Simulation summary

Formula	Symmetry	Case	experiment	Theory	Remark	Calculated electronic band gap [eV]
SiSSe	Ima2	at 6 GPa	-	GLLB-SC	-	3.16
orthorhombic CrTi$_2$	#63	at 2 GPa	-	r²SCAN	-	0.00
tetragonal GaIrMg	#107	-	-	DFT-LDA	-	0.00
rhombohedral Al$_4$InAsSb$_4$	#160	-0.75% uniaxial strain along [11-20]	-	HSE03	-	0.35
orthorhombic Cu$_4$Ni$_2$PtRh	#42	-	-	HSE	-	0.00
tetragonal MgHg$_2$PbTe$_4$	#82	-	-	HSE	-	1.32
rhombohedral SnIn$_2$CdO$_6$	#146	-1.5% uniaxial strain along [1-100]	-	HSE	-	2.59
orthorhombic BeSr$_2$P$_2$	#36	-	-	HSE12s	doubtful	0.22
Mn2InGa	P4/mmm	-	-	HSE	-	0.00
orthorhombic Al$_9$WMo$_2$	#69	-	-	HSE	-	0.00
monoclinic TiCu$_2$STe$_2$	#12	-	-	HSE	-	0.59
cubic ZnCuNiSc	#216	-	-	r²SCAN	-	0.00
β-Si$_3$N$_4$	-	+1.5% biaxial strain in the (0001) plane, other dimensions held	unstrained Si3N4 (amorphous): band gap 5.0 eV (stoichiometric)	HSE	-	5.88
rhombohedral Sc$_3$S$_2$	#166	-1.2% uniaxial strain along [0001]	-	DFT-LDA	-	0.00
monoclinic ZnNaRbS$_2$	#15	-	-	RS-DDH+SOC	-	4.24
monoclinic VOCl$_2$Br	#12	on the lattice of TaOCl2Br	-	r²SCAN	-	1.14
tetragonal ZnMg$_4$Se$_5$	#119	-	-	r²SCAN	-	2.87
trigonal InSc$_2$N$_3$	#164	-	-	DD-PBE0	-	1.74
MgAlSiN3	P21	-	-	optB88-vdW	-	4.30
Ca4H6BrCl	C2/m	+1.5% biaxial strain in the (010) plane, other dimensions held	-	HSE	-	2.55
VPt	P4/mmm	+4.5% biaxial strain in the (100) plane	-	PBEsol+SOC	-	0.00
NaAgPtH6	P312	-	-	r²SCAN	-	1.89
tetragonal BiSrRb	#129	-	-	WC	-	0.72
orthorhombic Al$_4$Ni$_2$TaTi	#25	-	-	HSE	-	0.00
orthorhombic Y$_4$As$_3$S	#65	-	-	HSE	-	0.00
tetragonal Ga$_2$Rh$_3$V	#123	-	-	HSE	-	0.00
orthorhombic TlRb$_2$PO$_4$	#44	on the lattice of K2TlPO4	-	HSE	-	5.13
orthorhombic In$_2$NaI$_3$	#71	-	-	PBE0	-	2.79
trigonal InScYN$_3$	#156	-0.75% biaxial strain in the (10-10) plane	-	GGA-PBEsol	-	1.08
monoclinic Al$_4$GeO$_8$	#12	-2% uniaxial strain along [100]	-	HSE	-	5.98
GaAl2PSb2	P3m1	+3.6% biaxial strain in the (0001) plane	-	r2SCAN+D3(BJ)	-	0.00
orthorhombic TeO$_2$	#43	-	TeO2 (amorphous): optical gap 3.44 eV	GGA-PBEsol	doubtful: it relaxed to a cell whose proportions differ from the given one's by over 8%	3.35